DFT results

| Crystal | Method | Zn-S distance to the leaving ligand in the reactant [Å] | Total Wiberg-Mayer bond order to the leaving ligand | Relaxed force constant of the bond that breaks [N/m] | Bader charge on the leaving ligand in the reactant [e] | Electronic dissociation energy to unrelaxed fragments [kJ/mol] |
|---|---|---|---|---|---|---|
| gas-phase reaction ZnH(SMe) → ZnH + SMe | PBE0-D3(BJ) | 2.151 | 0.50 | 213 | -0.45 | 337 |
| gas-phase reaction ZnH(SH) → ZnH + SH | PBE0-D3(BJ) | 2.155 | 0.49 | 213 | -0.47 | 368 |